First-principles data

[r2SCAN ΔSCF on r2SCAN+rVV10 geometries] hydroxylated monoclinic HfO2(001) surface (7.6 bridging OH/nm²), O atom (bonded to C) of intact adsorbed CO, θ = 0.95 nm⁻² (remark: not checked against measurements; less sure, as electrons probably drifted into a level that the hole pulls down): ΔBE(O 1s) vs. O bonded to C in CO(g) = -2.20 eV, final-state effect on the O 1s core-electron binding energy shift from O bonded to C in gaseous CO = -2.83 eV
[ωB97M-V//ωB97X-D3(BJ)] gas-phase dissociative ionization e⁻ + TiCl3(hmds) → TiCl2(hmds)⁺ (rearranged) + Cl + 2 e⁻, hmds: bis(trimethylsilyl)amido (remark: not checked against measurements): E_th (thermochemical, 0 K) = 10.51 eV
[HSE06 (partly with r2SCAN force constants) + T-matrix and Boltzmann transport] zinc-blende AlP [F-43m], interstitial Zn, charge +2, no free-carrier scattering, 1e20 defects/cm³, 300 K, relaxation-time approximation (remark: the same calculation in r2SCAN missed its lab check on dopants that give free carriers; the defect's scattering is probably a little low): 50% accumulation frequency of the lattice thermal conductivity = 2.1 THz, phonon mean free path (MFP) at which cumulative κ reaches 50% of the total = 280 nm
[r2SCAN meta-GGA] amorphous In-Ga mixed oxide with a molar In-to-Ga ratio of 1:2, Ga atom (bonded to 4 O and 1 H; to 4 O without the defect; 1.89 Å from the defect) at interstitial H (charge -1; as H on metal; nearest metals Ga at 1.5 Å, Ga at 1.9 Å, Ga at 2.8 Å, In at 3.0 Å and Ga at 3.1 Å) (remark: such values missed their lab check; a learned potential made the glass; usually not the lowest form at this charge): ⁷¹Ga QCC (C_Q) = 19.0 MHz, EFG asymmetry parameter η = 0.12
[RPBE//r2SCAN+rVV10] OH-terminated α-cristobalite SiO2(101), 4.9 single SiOH/nm², reaction O-Hf(MeCp)2(OMe)* + NH3 → O-Hf(MeCp)2(NH2)* + MeOH (co-reactant's ligand exchange; following O-H* + Hf(MeCp)2Me(OMe) → O-Hf(MeCp)2(OMe)* + CH4; the grafted Hf is bonded to one O of the surface), 1.63 nm² supercell (remark: r2SCAN+rVV10 missed its lab check on barriers; a higher saddle may lie on the way; a lower path may exist): reverse activation barrier, largest minimum-to-saddle rise = 1.19 eV
[transition-state theory on r2SCAN+rVV10 with PBEsol's prefactor] a single Cr adatom at a close-packed step of Rh(100) (remark: this method missed its lab check on barriers; the program warned about an electronic state; functionals disagree on its spin; the slab's magnetism may be an artefact): hopping rate per path along the step edge, at its foot, at 25 °C = 40000 s⁻¹, hopping rate per path along the step edge, at its foot, at 100 °C = 1.7e+06 s⁻¹, hopping rate per path along the step edge, at its foot, at 250 °C = 1.3e+08 s⁻¹, hopping rate per path along the step edge, at its foot, at 400 °C = 1.4e+09 s⁻¹
[LAK on r2SCAN geometries] amorphous 10:1:1 indium-gallium-zinc oxide, O atom (bonded to 3 In and 1 Zn; 2.86 Å from the defect) at an O vacancy (charge +2; the missing O was bonded to 4 In; nearest metals In at 2.1 Å, In at 2.4 Å, In at 2.4 Å, In at 2.7 Å and In at 3.6 Å) (remark: such values missed their lab check; a learned potential made the glass): C_Q(¹⁷O) = 2.66 MHz
[r2SCAN+rVV10 on rescaled rev-vdW-DF2 geometries] subsurface interstitial F under the Si/Ti-terminated C54-TiSi2(131) surface, axes a < b < c, the most weakly bound atom of an adsorbed layer of 9.5 F atoms/nm² (7 per cell), with the others left on the surface, most stable site up to 2.15 Å deep (remark: the same calculation in rev-vdW-DF2 missed its lab check on pure metals; metastable, as a structure with a displaced host atom lies over 1 eV lower; reference state: metastable, as a structure with a displaced host atom lies lower): relative energy (on-surface fluorine taken as zero) = 3.29 eV